Crystal & Space group & System & Method & Result \\
\hline
ordered Ta$_{0.5}$Nb$_{0.5}$OBr$_{2}$I & Cm, monoclinic & +0.8% uniaxial strain along [001] & HSE06+D3(BJ) & calculated E$_{g}$^dir 1.829 eV \\
W$_{2}$SO$_{5}$ & P4mm, tetragonal & - & hybrid DFT (HSE06) & a-axis length 5.164 Å; density ρ 5.197 g/cc; average nearest-neighbor distance 1.862 Å; first-shell W bond distance (max.) 2.103 Å \\